Calculated properties

gaseous Rh(iPr-amd)(CO)⁻, doublet, anion of: carbonyl(N,N'-diisopropylacetamidinato)rhodium by ωB97X-D3(BJ) -> shortest center-to-ligand Rh-N distance 2.202 Å, longest center-to-ligand Rh–N distance 2.244 Å, distance between the central Rh atom and a coordinating C atom 1.795 Å, narrowest C–Rh–N angle 116 degrees, ∠(C–Rh–N)_max 174 degrees, angle between two Rh–N bonds 60 degrees